DFT results

Formula, Theory, Remark, Static dielectric constant ε_0
amorphous Si62Al26Mg12 oxide, r²SCAN, a learned potential made the glass, 5.04